Compound  Symmetry  System  Functional  Ionization potential (IP) [eV]
Cu1 Ga2 O10 Se3  Pmna  (010) facet, half a layer of O termination above Se, Ga, 2 O, half a layer of O and O, from the bulk band edges  r²SCAN  5.92